The (110) surface plane of orthorhombic tridymite (silicon(IV) oxide) (C222_1, No. 20) (film thickness 4.4 Å) was studied in WC, where its calculated band-gap energy equals 5.47 eV. As measured, bulk SiO2 (phase not stated) has a band gap of 9.0 eV (indirect).
Within LDA, VRuO4 (Cmmm, No. 65) is found to have a density of states N(E) averaged over approximately E_F ± 0.2 eV of 0.571 states/eV per atom.
Within PBE, AlB2-type titanium diboride (P6/mmm, No. 191) is found to have a density of states N(E) averaged over approximately E_F ± 0.4 eV of 0.129 states/eV per atom.
An Al substitutional on Zn (Al(Zn)) in ZnTe (zinc telluride) (F-43m, No. 216) (substitution level 1/16) was studied in PBE (remark: doubtful), where its total spin magnetic moment of the cell equals 0.125 μB and its maximum atom-resolved spin moment equals 0.011 μB.
Within PBE, β-gallium monosulfide (P6_3/mmc, No. 194) (remark: doubtful: it includes the strain energy of another functional's geometry) is found to have a formation enthalpy of -0.64 eV per atom. When it is measured, the formation enthalpy is -209.2 kJ/mol (hexagonal, 298 K).
A neutral Al-on-In antisite in InAlO3 (R32) (40-atom cell, from the pure elements) was studied in PBEsol (remark: doubtful: it includes the strain energy of another functional's geometry), where its defect formation energy equals -2.98 eV.
Within HSE06@PBE, HgMg3STe3(11-20) (P3m1, No. 156) (film thickness 4.5 Å) is found to have a calculated smallest direct gap of 3.151 eV.
Pd4Sb4TeSe3 (R3, No. 146) was studied in PBE (remark: doubtful: it includes the strain energy of another functional's geometry), where its formation enthalpy equals -0.33 eV per atom.
Within rigid-ion Morse (force field), wurtzite magnesium monoxide(11-20) (P6_3mc, No. 186) (film thickness 8.3 Å) is found to have a γ_surf of 1.28 J/m2. Measurements on MgO (phase not stated) find a surface energy of 1.2 J/m² (single crystal, effective cleavage initiation energy, approximate mean, precracked and tested at 77 K, double-cantilever beam cleavage).
Cu2SrGe2(100) (I4/mmm, No. 139) (film thickness 8.4 Å) was studied in MACE-MPA-0 (machine-learned potential), where its γ_surf equals 0.88 J/m2.
Within PBE, Ta2NbC3 (I4/mmm) is found to have a density of states N(E) averaged over approximately E_F ± 0.2 eV of 0.281 states/eV per atom.
Within PET-MAD-S 1.6 (machine-learned potential), In4GaP3Sb2 (R3m) is found to have a G_H of 25.43 GPa, a Young's modulus (Voigt–Reuss–Hill average) of 65.91 GPa, a second-order elastic constant C11 of 86.64 GPa, a second-order elastic constant C12 of 35.39 GPa, a second-order elastic constant C13 of 33.31 GPa and a second-order elastic constant C33 of 109.9 GPa.
Within PBE, SnCuMg6 (Amm2, No. 38) is found to have a cell parameter a of 4.959 Å, a lattice parameter b of 6.173 Å and a c-axis lattice parameter of 11.13 Å.
CdPbSSe(11-20) (P3m1, No. 156) (film thickness 8.1 Å) was studied in rVV10, where its CBM depth below vacuum equals 4.10 eV.
WC-type molybdenum monophosphide(11-20) (film thickness 8.0 Å) was studied in revPBE, where its density of states N(E) averaged over approximately E_F ± 0.2 eV equals 0.907 states/eV per atom.
Within PBEsol, RbYCdAs2 (Cmc21) is found to have a formation enthalpy of -0.69 eV per atom.
MoSiC2 (P63mc) was studied in r2SCAN (remark: without LO-TO splitting), where its top zone-centre optical mode equals 778 cm⁻¹.
ordered NiAs0.5Sb0.5(11-20) (P-6m2, No. 187) (film thickness 9.4 Å) was studied in PBEsol, where its WF equals 4.74 eV.
The (10-10) surface of wurtzite HgTe (P63mc) (12.0 Å film) was studied in HSE06, where its E_vac − E_VBM equals 5.25 eV. As measured, HgTe (F-43m) has an ionisation energy of 5.5 eV (photoelectric threshold).
Within PBEsol, MoNb(010) (Cmmm, No. 65) (film thickness 4.5 Å) is found to have a density of states N(E) averaged over approximately E_F ± 0.2 eV of 1.290 states/eV per atom.
Within PBE, a neutral vacancy on the Mo sublattice (V(Mo)) in Mo2W2TaN5 (P-6m2, No. 187) (40-atom supercell, elemental reference states) is found to have a defect formation energy of -0.71 eV.
Within PBEsol, ordered W0.6Mo0.4(100) (C2/m, No. 12) (film thickness 13.0 Å) (remark: doubtful: it includes the strain energy of another functional's geometry) is found to have a γ_surf of 3.70 J/m2.
Within optB88-vdW, the (001) surface plane of zabuyelite (dilithium carbonate) (film thickness 5.6 Å) (remark: doubtful: it includes the strain energy of another functional's geometry) is found to have a γ_surf of 0.41 J/m2.
A 2D sheet of GeBiSbTe4 (R3m, No. 160) (1-layer) was studied in TPSS (remark: doubtful: it includes the strain energy of another functional's geometry), where its formation enthalpy equals -0.16 eV per atom.